Calculated properties

PBEsol gives Pd$_{3}$Ca$_{2}$Li in R-3m a net magnetic moment μ of 0.00 Bohr magnetons per atom.
r2SCAN gives Tc$_{3}$ReZr$_{2}$ in Cmcm a net magnetic moment μ of 0.00 Bohr magnetons per atom.
r2SCAN predicts that Cu$_{2}$Ge$_{3}$As$_{4}$ in I-4m2 has a net magnetic moment μ of 0.00 Bohr magnetons per atom.
r2SCAN+rVV10 gives RbH$_{2}$IBr$_{2}$ in Cm a net magnetic moment μ of 0.00 Bohr magnetons per atom.
vdW-DF3-opt2 predicts that TlOCl (thallium oxychloride) in Pmmn has a net magnetic moment μ of 0.00 Bohr magnetons per atom.
r2SCAN gives TlPd in P6$_{3}$/mmc a net magnetic moment μ of 0.00 Bohr magnetons per atom.
PBE predicts that Zr3Mo3Si2P in P-62m has a net magnetic moment μ of 0.00 Bohr magnetons per atom.
r2SCAN gives ZnMoO$_{4}$ (zinc molybdate) in I4$_{1}$md a net magnetic moment μ of 0.00 Bohr magnetons per atom.
r2SCAN gives Al$_{4}$InLi$_{3}$Te$_{8}$ in P-4 a net magnetic moment μ of 0.00 Bohr magnetons per atom.
r2SCAN+rVV10 gives spinel Sc$_{2}$CdSe$_{4}$ a net magnetic moment μ of 0.00 Bohr magnetons per atom.
PBE predicts that Sn$_{3}$Sb$_{2}$Te$_{3}$ in P4/mmm has a net magnetic moment μ of 0.00 Bohr magnetons per atom.
r2SCAN gives ZnRbSb$_{3}$O$_{6}$ in P3 a net magnetic moment μ of 0.00 Bohr magnetons per atom.
r2SCAN gives NbMoCo in Fmmm a net magnetic moment μ of 0.00 Bohr magnetons per atom.
r2SCAN+rVV10 gives SrGeP2Se6 in P21 a net magnetic moment μ of 0.00 Bohr magnetons per atom.
r2SCAN+rVV10 gives zinc-blende GeSi a net magnetic moment μ of 0.00 Bohr magnetons per atom.
r2SCAN gives BaLiCl$_{3}$ in Imma a net magnetic moment μ of 0.00 Bohr magnetons per atom.